At the HSE12 level, orthorhombic C$_2$CoLu in Amm2, No. 38 ([001]–[010] shear strain: +1.5%) (remark: doubtful: the differences between the cells may be largely numerical noise or rounding; without LO-TO splitting) shows a highest zone-center phonon of 1397 cm-1. At the r2SCAN level, Nb3WO8 in Pm-3m (+2.4% uniaxial strain along [111], other dimensions held) (remark: without LO-TO splitting) shows a highest zone-center phonon of 536 cm-1. According to SevenNet-0 (machine-learned potential), SrCaAu2Ga2 in P-3m1 (remark: without LO-TO splitting) has a highest zone-center phonon of 174 cm-1. At the r2SCAN level, cubic BaMg$_4$Sr in F-43m, No. 216 (remark: without LO-TO splitting) shows a highest zone-center phonon of 223 cm-1. According to LDA, tetragonal CaH$_6$Mg$_2$ in P4/mmm, No. 123 (under biaxial strain of +0.8% in the (110) plane) (remark: without LO-TO splitting) has a highest zone-center phonon of 1730 cm-1. According to HSE06, trigonal Cd$_6$S$_5$Se in P-3m1, No. 164 (remark: without LO-TO splitting) has a highest zone-center phonon of 273 cm-1. At the Stillinger-Weber (force field) level, monoclinic Cd$_3$S$_3$TeZn in Pm, No. 6 (remark: without LO-TO splitting) shows a highest zone-center phonon of 427 cm-1. At the HSE06 level, trigonal AlAsGa$_2$P$_2$ in P-3m1, No. 164 (P = 3 GPa) (remark: without LO-TO splitting) shows a highest zone-center phonon of 308 cm-1. According to PBEsol, rhombohedral AsClSr$_2$ in R-3m, No. 166 (remark: without LO-TO splitting) has a highest zone-center phonon of 165 cm-1. According to HSE06, rhombohedral BFO in R3c, No. 161 (under biaxial strain of -3% in the (0001) plane, other dimensions fixed) (remark: without LO-TO splitting) has a highest zone-center phonon of 723 cm-1. In experiments on unstrained BiFeO3 (rhombohedral R3c), the highest zone-centre phonon is 525 cm⁻¹ (bulk sample, E mode, Raman spectroscopy). According to PBEsol, rhombohedral Al$_7$N$_2$P$_5$ in R3m, No. 160 (remark: without LO-TO splitting) has a highest zone-center phonon of 715 cm-1. According to PET-OMat-S (machine-learned potential), tetragonal Fe$_2$NiW in P4/mmm, No. 123 (P = 7.5 GPa) (remark: without LO-TO splitting) has a highest zone-center phonon of 290 cm-1. At the PBEsol level, tetragonal NbRh in P4/mmm, No. 123 (under biaxial strain of +1.6% in the (100) plane, other dimensions fixed) (remark: without LO-TO splitting) shows a highest zone-center phonon of 202 cm-1. At the HSE03 level, CaMgPH in R-3m (-1% biaxial strain in the (11-20) plane) (remark: without LO-TO splitting) shows a highest zone-center phonon of 1177 cm-1. At the LDA level, tetragonal Al$_3$Cu$_4$W in I4/mmm, No. 139 (remark: without LO-TO splitting) shows a highest zone-center phonon of 387 cm-1. According to SevenNet-0 (machine-learned potential), CoPdP in P4/nmm (remark: without LO-TO splitting) has a highest zone-center phonon of 383 cm-1.